Within r²SCAN, W4CuAgGa2 (Pm) is found to have a density of electronic states g(E) within roughly 0.2 eV on either side of the Fermi level of 0.415 states/eV per atom.
Ba4Mg3Li (P4/mmm) was studied in r2SCAN+SOC, where its density of electronic states g(E) within roughly 0.2 eV on either side of the Fermi level equals 0.951 states/eV per atom.